Computed values

HSE06 on r2SCAN geometries run on amorphous InGaZnO4 cooled from the melt at 3 K/ps, Ga atom (bonded to 4 O; 2.76 Å from the defect) at interstitial H (charge -1; as H on metal; nearest metals Zn at 1.8 Å, Zn at 2.0 Å, Ga at 2.0 Å, Ga at 2.8 Å and Zn at 3.1 Å) (remark: such values missed their lab check; a learned potential made the glass; usually not the lowest form at this charge; the sign means little, as η is near 1) finished: NQCC C_Q for Ga-71 = 25.1 MHz